Calculated properties

[transition-state theory on RPBE with r²SCAN+rVV10's prefactor] a single Co adatom on one layer of pseudomorphic Pd on Cu(111) (remark: not checked against measurements; the adatom is metastable, as it's lower once it enters or rearranges the surface; the adatom is partly embedded, or the surface buckles under it; the added element's arrangement is assumed; only a scale, as the barrier is under 3 kT): rate per path of hopping in the easiest direction (250 °C) = 1.5e+11 s⁻¹, rate per path of hopping in the easiest direction (400 °C) = 2.7e+11 s⁻¹
[DFT (PBEsol)] lone Sn ad-atom on Ru(10-10) (remark: the same calculation in r2SCAN+rVV10 missed its lab check on barriers): hopping diffusion barrier in the easiest direction = 0.248 eV, hopping diffusion barrier in the second easiest direction = 1.158 eV
[optB86b-vdW on r²SCAN geometries] cubic Nb (Im-3m, No. 229), Zn_i diffusion (remark: not checked against measurements; activation energies built on it missed their lab check): migration barrier (in all three dimensions) = 0.14 eV
[HSE06 ΔSCF on r²SCAN+rVV10 geometries] hydroxyl-covered monoclinic HfO2(001) with a bridging OH density of 7.6 × 10¹⁴ cm⁻², surface Hf atom (bonded to 7 O; 1.4 Å below the adsorbate-free surface's top heavy atom) beside reacted XeF2 (split into Xe (with no bond to the surface) and 2 × F (on Hf)), θ = 0.95 nm⁻² (remark: its lab check passed, but had no case like this; other products may be lower; less sure for a transition metal in a compound): core-level Hf 4f7/2 binding-energy shift (relative to the substrate's own line) = -0.27 eV
[r²SCAN ΔSCF] monoclinic ZrO2 (P2_1/c, No. 14), complex formed by substitutional Cl on the O site and substitutional Hf on the Zr site (Cl_O–Hf_Zr), charge +1, on the O site with 3 Zr at 2.05 to 2.16 Å, atom: Hf with 6 O at 2.03 to 2.32 Å and 1 Cl at 2.42 Å, part of the defect (remark: such values missed their lab check, which had only other elements; the frozen core may make Hf's shifts 10 to 20% too large): core-level Hf 4f binding-energy shift (relative to Hf on Zr's site at charge 0) = 0.25 eV, initial-state part of the Hf 4f shift (relative to Hf on Zr's site at charge 0) = 0.30 eV, final-state (screening) part of the Hf 4f shift (relative to Hf on Zr's site at charge 0) = -0.05 eV
[rev-vdW-DF2] atomic H adsorbed on Ir(111) precovered with 2.5 Me-amd per nm², 1.61 nm² cell, Me-amd: N,N'-dimethylacetamidinate: net Bader charge on the adsorbate = -0.12 e, work function change on adsorption = 0.00 eV, highest harmonic wavenumber of the adsorbate = 2107 cm-1
[LC-ωPBE-D3(BJ)/SMD//B3LYP-D4] aqueous cleavage of the Si-O bond of Si-OH at a bridgehead of the cage Si(OSiH2O)3SiH (a cluster model of SiO2) by H3PO4, with 3 extra explicit water molecules and 1 M etchant, via an associative route (remark: this method missed its lab check; in ωB97M-V/SMD it lies below a neighboring minimum, so is no barrier from that side): Gibbs energy of the second transition state relative to the separated reactants (H transfer, 25 °C) = 53.0 kJ/mol
[DFT (PBEsol)] hexagonal BN (P6_3mc, No. 186), WZ, (10-10)[-12-10] shear loading, other σij = 0 (remark: the same calculation in r2SCAN missed its lab check): ideal shear strength (first peak of the true stress) = 75.1 GPa
[rev-vdW-DF2] SiCl4 adsorbed on Si-terminated NiSi2(111) precovered with 1.7 PF3 per nm², 1.15 nm² cell: net Bader charge on the adsorbate = -0.05 e, work function change on adsorption = 0.01 eV, highest harmonic wavenumber of the adsorbate = 590 cm-1
[HSE06 on r²SCAN geometries] amorphous InGaZnO4 of low density (4.75 g/cm³), O atom (bonded to 2 In and 1 Ga; 3.37 Å from the defect) at an O vacancy (charge +2; the missing O was bonded to 2 In and 1 Ga; nearest metals Ga at 2.1 Å, In at 2.3 Å, In at 3.2 Å, In at 3.2 Å and Zn at 4.0 Å) (remark: such values missed their lab check; a learned potential made the glass; includes a lasting rearrangement of the glass): quadrupole coupling C_Q of ¹⁷O = 4.81 MHz
[ωB97X-D3(BJ)] prereaction complex for gas-phase formation of WBr3F2 and HBr from WBr4F and HF by protonolysis, spin multiplicity 2: W-Br distance (bond that the reaction breaks) = 2.50 Å, W-Br Mayer bond order (bond that the reaction breaks) = 0.93, H-F distance (bond that the reaction breaks) = 0.95 Å, H-F Mayer bond order (bond that the reaction breaks) = 0.89, W-F distance (bond that the reaction forms) = 2.42 Å, W-F Mayer bond order (bond that the reaction forms) = 0.21
[r²SCAN molecular dynamics] bare Mo(211) slab, recoil ejection of Mo from the surface, θ = 0° kick along the outward normal to Mo, 9.333 eV, anchored by 12 Mo-Mo bonds, 1.05 Å below the highest atom, 0.97 nm² cell, 0 K, single trajectory: gain in potential energy (at 107.24 fs) = 6.47 eV, gain in potential energy (at 132.96 fs) = 7.27 eV, gain in potential energy (at 164.48 fs) = 7.83 eV, gain in potential energy (at 200.41 fs) = 8.19 eV, gain in potential energy (at 242.41 fs) = 8.32 eV
[dielectric-dependent r²SCAN hybrid on r²SCAN geometries] hexagonal SiC (P6_3mc, No. 186), S_C at the Si core of the vacancy-type Frank partial, 4H polytype, b = 1/4[0001], ξ along ⟨11-20⟩, faulted (0001) plane, lowest-energy core among those searched, 12.3 Å line length per defect (remark: the same calculation in r2SCAN missed its lab check in Si): binding energy to the dislocation (positive if they attract, charge +2) = 1.85 eV
[ωB97M-V/C-PCM//B3LYP-D4] HF-mediated oxidation of the Si-H linkage of cluster SiH(GeH3)2-H (SiGe model) by peracetic acid in H2O, extra explicit H2O: 3, etchant: 1 M and preassociated, oxidation: single-step (remark: this method missed its lab check): Gibbs energy barrier at 25 °C (largest rise from the reactants or any minimum reached first) = 145.1 kJ/mol, log10 of the Eyring rate per bond in s⁻¹ (25 °C, 1 mol/L of preassociated etchant) = -12.6
[DFT (r2SCAN)] amorphous indium gallium oxide with an atomic In:Ga ratio of 1:2, O atom (bonded to 2 In and 1 Ga; 3.34 Å from the defect) at interstitial H (charge -1; as H on metal; nearest metals Ga at 1.7 Å, In at 1.9 Å, Ga at 3.0 Å, Ga at 3.3 Å and In at 3.3 Å) (remark: not checked against measurements; a learned potential made the glass; usually not the lowest form at this charge; without the cell's charged background, about 0.2 eV higher per unit of positive charge; with the core hole its sign may differ): initial-state O 1s binding-energy shift (relative to its element's mean in the defect-free film) = -0.21 eV, initial-state O 1s binding-energy shift (relative to the same atom without the defect) = 0.21 eV
[DFT (PBEsol)] α-cristobalite SiO2(101) with 4.9 single silanols per nm², band of the Si-O stretch of OH bonded to Si (one mode per cell) at the reacting site after the step O-H* + Hf(NEt2)4 → O-Hf(NEt2)3* + HNEt2, 1.6 nm² cell (remark: not checked against measurements; the product may have lower forms): infrared intensity (per cell, field normal to the surface) = 31 km/mol
[rev-vdW-DF2] gaseous Cd(tmeda)(C8H4F3O2S)2 (C8H4F3O2S has SMILES O=C(C=C([O-])C(F)(F)F)c1cccs1), from the P21/c polymorph, 4 formula units per primitive cell: dipole moment = 8.00 D, mean Cd-O bond length = 2.278 Å, mean Cd-N bond length = 2.440 Å
[LAK on r²SCAN geometries] amorphous Ga-Zn oxide (Ga:Zn = 2:1), O atom (bonded to 3 Ga; 2.71 Å from the defect) at an O vacancy holding one H (charge +1; as H on metal; the missing O was bonded to 2 Ga and 1 Zn; nearest metals Zn at 1.9 Å, Ga at 2.0 Å, Ga at 2.5 Å, Ga at 3.1 Å and Ga at 3.2 Å) (remark: such values missed their lab check; a learned potential made the glass): quadrupole coupling C_Q of ¹⁷O = 5.26 MHz
[CCSD(T) with measured sublimation enthalpies and rev-vdW-DF2's formation energy of the solid] reaction MoH2Cp2(g) + 2 SiH4(g) → MoSi2(s) + CpH(g) + 3/2 C2H4(g) + C2H2(g) + 3 H2(g): reaction enthalpy at 298 K = -0.27 eV
[ωB97M-V//PBE0-D3(BJ)] the gas-phase reaction Cu(hfac)(NCMe) → Cu(hfac) + MeCN, NCMe: acetonitrile, hfac: hexafluoroacetylacetonato (remark: this method missed its lab check): Gibbs energy of reaction at 500 K and 1 bar = 57 kJ/mol, Gibbs energy of reaction at 700 K and 1 bar = 28 kJ/mol
[r²SCAN on r²SCAN+rVV10 geometries] Si(111), with one Cl on each top Si atom, Xe atom (no bond to the surface) of reacted XeF2 (split into Xe (with no bond to the surface) and 2 × F (on Si)), coverage 0.87 per nm² (remark: other products may be lower): Bader charge of Xe (ground state) = 0.01 e, Bader charge of Xe (with the core hole, counting its charge) = 0.98 e, adsorbate's gain of Bader electrons with the core hole (which overstates the charge transfer) = 0.05
[DFT (r2SCAN)] antiferrodistortive SrTiO3, substitutional Ni on the Ti site (Ni_Ti), charge 0, atom: O with 1 Ni at 1.91 Å, 1 Ti at 1.97 Å and 4 Sr at 2.67 to 2.77 Å, 1.9 Å from the defect: Bader charge of O (ground state) = -1.20 e, change in the Bader charge of O (from the perfect crystal) = 0.11 e
[DFT (r2SCAN)] amorphous phase of In-Ga-Zn-O with 1:3:2 cation stoichiometry, Ga atom (bonded to 4 O; 2.96 Å from the defect) at an O vacancy holding one H (charge +1; as H on metal; the missing O was bonded to 2 Ga and 2 Zn; nearest metals Zn at 1.7 Å, Ga at 1.9 Å, Ga at 2.3 Å, Zn at 2.4 Å and Ga at 3.4 Å) (remark: not checked against measurements; a learned potential made the glass; without the cell's charged background, about 0.2 eV higher per unit of positive charge; with the core hole its sign may differ): initial-state Ga 1s binding-energy shift (relative to its element's mean in the defect-free film) = 0.17 eV, initial-state Ga 1s binding-energy shift (relative to the same atom without the defect) = -0.04 eV
[HSE06 on r²SCAN+rVV10 geometries] (Zn, Hf)-codoped w-AlN with Zn on 16.7% and Hf on 16.7% of cation sites, (0001) film, +2% biaxial strain, one Al32Zn8Hf8N48 SQS, lowest-barrier unconstrained switching path found, 48 f.u. (remark: not checked against measurements): switching barrier = 62.5 meV per formula unit
[hybrid DFT (HSE06)] rhombohedral LaAlO3 (R-3c, No. 167), substitutional Ca on the Al site (Ca_Al): distance from the Ca atom to its nearest neighbour, O (charge +1) = 2.11 Å, displacement of the Ca atom from the lattice site (charge +1) = 0.08 Å, distance from the Ca atom to its nearest neighbour, O (charge 0) = 2.11 Å, displacement of the Ca atom from the lattice site (charge 0) = 0.06 Å, distance from the Ca atom to its nearest neighbour, O (charge -1) = 2.12 Å, displacement of the Ca atom from the lattice site (charge -1) = 0.00 Å
[LAK on r²SCAN geometries] diamond (Fd-3m) with N on 3.12% of the C sites (5.5×10²¹ cm⁻³), periodic array of neutral dopants, at the undoped r2SCAN lattice, site symmetry 3m, no spin-orbit coupling (remark: not checked against measurements): magnetic moment per dopant = 1 μB, magnetic moment on N = 0.18 μB, magnetic moment on N's neighbors = 0.42 μB
[HSE06//r²SCAN+rVV10] initially bare m-WO3(001) after adsorption of 3.7 HBr/nm², A = 1.08 nm² per surface cell: shift of the vacuum level from the unmodified surface (against the potential deep in the slab) = 0.51 eV
[PBEsol (partly with r²SCAN force constants) + T-matrix] alpha-Al2O3 (R-3c, No. 167), substitutional vanadium on the Al site, q = -1, 3 unpaired spins (remark: not checked against measurements; the defect's scattering is probably a little low; a charged defect's resonance can depend on the cell's size; leaves out scattering by the defect's spin or reorientation): lowest resonant phonon-scattering frequency (sharp or broad, from the scattering phase shifts) = 10 THz
[HSE06 on r²SCAN+rVV10 geometries] cubic rocksalt (B1) Al0.67Sc0.33N with calcium and titanium substituting 2.08% and 2.08% of the cations, respectively, zero stress, one Al30Sc16TiCaN48 special quasirandom structure (SQS) (remark: this method missed its lab check): theoretical band gap (counting any defect levels) = 2.09 eV
[HISS] rutile TiO2, substitutional Mg on the Ti site (Mg_Ti), net spin moment: 1 μB for charge -1, 0 μB for charge -2 (remark: one charge is never the lowest (negative U); depends on the cell's size; from an extrapolated curve; such values missed their lab check): relaxation energy (charge -1, from the geometry of charge -2) = 1.63 eV, Huang Rhys factor (charge -1, from the geometry of charge -2) = 40
[HSE06 on r²SCAN geometries] amorphous gallium zinc oxide with an atomic Ga:Zn ratio of 1:5, Zn atom (bonded to 4 O; 3.88 Å from the defect) at interstitial H (charge -1; as H on metal; nearest metals Zn at 1.6 Å, Zn at 1.7 Å, Zn at 2.7 Å, Zn at 2.9 Å and Zn at 3.0 Å) (remark: such values missed their lab check; a learned potential made the glass; usually not the lowest form at this charge; includes a lasting rearrangement of the glass): quadrupole coupling C_Q of ⁶⁷Zn = 29.3 MHz
[r²SCAN+rVV10//rev-vdW-DF2] reaction Rh(Me-amd)(CO)2* → Rh(CO)2* + Me-amd* on Rh(111) precovered with 7.6 CO per nm², 1.57 nm² cell, Me-amd: N,N'-dimethylacetamidinate (remark: the same calculation in rev-vdW-DF2 missed its lab check on clean surfaces' barriers; the slab's lower magnetic state isn't used; it binds differently on the clean surface): energy of the transition state less that on the clean surface, both relative to the gas = 1.03 eV